Computed values

Q: What does MACE-MPA-0 (machine-learned potential) give for Ti3NbCN3 (space group Cm)?
A: The isotropic shear modulus μ (Hill approximation) is 163.6 GPa and the Young's modulus (Voigt–Reuss–Hill average) is 407.0 GPa.

Task: estimate the GFN1-xTB (tight binding) result for In3AsP2 (space group Cmc21).
Answer: isotropic shear modulus μ (Hill approximation) 21.09 GPa, Young's modulus (Voigt–Reuss–Hill average) 56.91 GPa, maximum phonon frequency at Γ (simulation cell) 340.6 cm⁻¹, Poisson's ratio (Voigt–Reuss–Hill average) 0.349, empirically estimated Vickers hardness 3.185 GPa and polycrystalline longitudinal elastic wave velocity v_l 4.297 km s⁻¹

Q: What does GGA-PBE give for Hg2SSe (space group P3m1) (remark: doubtful)?
A: The isotropic shear modulus μ (Hill approximation) is 13.65 GPa, the Young's modulus (Voigt–Reuss–Hill average) is 37.27 GPa, the elastic stiffness c11 is 64.93 GPa, the elastic stiffness c12 is 40.59 GPa, the elastic stiffness c13 is 31.67 GPa and the elastic stiffness c33 is 77.18 GPa.

Task: estimate the MACE-MPA-0 (machine-learned potential) result for In6PNAs2Sb2 (space group P1).
Answer: isotropic shear modulus μ (Hill approximation) 21.77 GPa, Young's modulus (Voigt–Reuss–Hill average) 57.65 GPa, maximum phonon frequency at Γ (simulation cell) 398.2 cm⁻¹, mixing energy relative to In3PAsSb and In3NAsSb in the Cm structure 5.280 meV atom⁻¹, Poisson's ratio (Voigt–Reuss–Hill average) 0.324 and empirically estimated Vickers hardness 3.287 GPa

Task: estimate the PET-OMAD-S (machine-learned potential) result for SnGeSi4 (space group Cm).
Answer: isotropic shear modulus μ (Hill approximation) 37.84 GPa, Young's modulus (Voigt–Reuss–Hill average) 96.69 GPa, Poisson's ratio (Voigt–Reuss–Hill average) 0.278, empirically estimated Vickers hardness 5.713 GPa, polycrystalline longitudinal elastic wave velocity v_l 5.733 km s⁻¹ and polycrystalline transverse sound velocity 3.180 km s⁻¹

Q: What does PET-OMAD-S (machine-learned potential) give for SnSi4C5 (space group Cm)?
A: The isotropic shear modulus μ (Hill approximation) is 144.1 GPa, the Young's modulus (Voigt–Reuss–Hill average) is 346.2 GPa, the maximum phonon frequency at Γ (simulation cell) is 847.1 cm⁻¹, the Poisson's ratio (Voigt–Reuss–Hill average) is 0.202, the empirically estimated Vickers hardness is 21.75 GPa and the polycrystalline longitudinal elastic wave velocity v_l is 9.494 km s⁻¹.

Task: estimate the PET-OMAD-S (machine-learned potential) result for AlInB3N5 (space group Cm).
Answer: isotropic shear modulus μ (Hill approximation) 145.2 GPa, Young's modulus (Voigt–Reuss–Hill average) 366.9 GPa, maximum phonon frequency at Γ (simulation cell) 983.0 cm⁻¹, mixing energy relative to Al2B3N5 and In2B3N5 in the Imm2 structure 19.39 meV atom⁻¹, Poisson's ratio (Voigt–Reuss–Hill average) 0.263 and polycrystalline longitudinal elastic wave velocity v_l 9.551 km s⁻¹

Task: estimate the SevenNet-l3i5 (machine-learned potential) result for Ag2CuNiIn8 (space group P422).
Answer: isotropic shear modulus μ (Hill approximation) 10.55 GPa, Young's modulus (Voigt–Reuss–Hill average) 29.82 GPa, maximum phonon frequency at Γ (simulation cell) 160.6 cm⁻¹ and mixing energy relative to AgCuIn4 and AgNiIn4 in the I422 structure -9.544 meV atom⁻¹

Q: What does SevenNet-0 (machine-learned potential) give for HfSnSi2O8 (space group I-4m2)?
A: The isotropic shear modulus μ (Hill approximation) is 91.30 GPa, the Young's modulus (Voigt–Reuss–Hill average) is 238.1 GPa, the maximum phonon frequency at Γ (simulation cell) is 966.8 cm⁻¹, the mixing energy relative to HfSiO4 and SnSiO4 in the I41/amd structure is 8.535 meV atom⁻¹, the Poisson's ratio (Voigt–Reuss–Hill average) is 0.304 and the polycrystalline longitudinal elastic wave velocity v_l is 7.338 km s⁻¹.

Task: estimate the SevenNet-l3i5 (machine-learned potential) result for Y2AsPO8 (space group I-4m2).
Answer: isotropic shear modulus μ (Hill approximation) 52.97 GPa, Young's modulus (Voigt–Reuss–Hill average) 139.6 GPa, maximum phonon frequency at Γ (simulation cell) 987.3 cm⁻¹, mixing energy relative to YAsO4 and YPO4 in the I41/amd structure 5.46 meV atom⁻¹, Poisson's ratio (Voigt–Reuss–Hill average) 0.318 and polycrystalline longitudinal elastic wave velocity v_l 6.731 km s⁻¹

Task: estimate the LDA result for Ga2AlP2As (space group P3m1).
Answer: isotropic shear modulus μ (Hill approximation) 49.50 GPa, Young's modulus (Voigt–Reuss–Hill average) 124.2 GPa, elastic stiffness c11 159.1 GPa and elastic stiffness c12 50.96 GPa

Task: estimate the SevenNet-0 (machine-learned potential) result for KLaZrSnO6 (space group I4/mmm).
Answer: isotropic shear modulus μ (Hill approximation) 77.01 GPa, Young's modulus (Voigt–Reuss–Hill average) 197.6 GPa and maximum phonon frequency at Γ (simulation cell) 764.3 cm⁻¹